Simulation summary

We ran r²SCAN on Zn4MoN4 (P1) and found that its net magnetic moment μ is 0.00 μB/atom. We ran HSE on chalcopyrite MgSiN2 (I-42d) and found that its net magnetic moment μ is 0.00 μB/atom. We ran r²SCAN on Cu3ZnO4 (P2/c) and found that its net magnetic moment μ is 0.00 μB/atom. We ran r²SCAN on AlSi3 (I-42d) and found that its net magnetic moment μ is 0.00 μB/atom. We ran r²SCAN on SrNbN2 (Pmmn) and found that its net magnetic moment μ is 0.00 μB/atom. When GeMoO5 (C2/m) is calculated with r²SCAN+rVV10, the net magnetic moment μ is 0.00 μB/atom. We ran r²SCAN on LaAu3Zn5 (P4mm) and found that its net magnetic moment μ is 0.00 μB/atom. When YMnBO5 (P-1) is calculated with r²SCAN+U, the net magnetic moment μ is 0.00 μB/atom. When cubic CeO2 is calculated with r²SCAN, the net magnetic moment μ is 0.00 μB/atom. We ran r²SCAN on BaCrRuH7 (P4_2/mmc) and found that its net magnetic moment μ is 0.30 μB/atom. When SnP2O7 (R-3) is calculated with r²SCAN, the net magnetic moment μ is 0.00 μB/atom. When LuAl3O6 (Cmcm) is calculated with r²SCAN, the net magnetic moment μ is 0.00 μB/atom. We ran r²SCAN+rVV10 on LaTm4OsTe4 (I4/mmm) (remark: 4f moments left out) and found that its net magnetic moment μ is 0.00 μB/atom. When RuAl2Si (Pmma) is calculated with r²SCAN, the net magnetic moment μ is 0.00 μB/atom. We ran r²SCAN+rVV10 on AuAs3 (I-42d) and found that its net magnetic moment μ is 0.00 μB/atom. When Al4O5 (P-1) is calculated with r²SCAN, the net magnetic moment μ is 0.00 μB/atom.